We ran r2SCAN ΔSCF on r2SCAN+rVV10 geometries on a surface Co atom (bonded to 9 Co, and to Cl of the adsorbate; 0.1 Å above the adsorbate-free surface's top heavy atom; one of 2 alike) beside the adsorbed product of the step BCl3 → BCl2* + Cl* on bare Co(0001) (coverage 1.19 per nm²) (remark: its lab check passed, but had no case like this; the product may have lower forms; about the mean of a spin-split line) and found that its XPS chemical shift of Co 2p3/2 from the substrate component is -0.12 eV, its initial-state contribution to the Co 2p3/2 core-level shift relative to the substrate peak is -0.15 eV and its final-state component of the Co 2p3/2 CLS (referenced to the substrate line) is 0.03 eV.